Computed values

vdW-DF3-opt2 gives AgSiAs (space group R3m) an E_form of 0.11 eV atom⁻¹.

GGA-PBEsol predicts that HfSr2Se4 (space group Pbam) has an E_form of -1.72 eV atom⁻¹.